TiS3 (P21/m) by BLYP (remark: it relaxed far from the starting structure; the highest polar mode's) → zone-centre transverse optical phonon frequency 529 cm⁻¹
chalcopyrite CdSiP₂ by r²SCAN0 (remark: the highest polar mode's) → zone-centre transverse optical phonon frequency 499 cm⁻¹